DFT results

MACE-MPA-0 (machine-learned potential) gives a neutral Se-on-Te antisite in Hf2SSe2Te (P3m1) (24-atom cell, from the pure elements) (remark: doubtful: it includes the strain energy of another functional's geometry) a formation energy of -0.9 eV.

rev-vdW-DF2 gives SnGe7Se5Te3 (Pm) a formation energy of -0.2 eV per atom.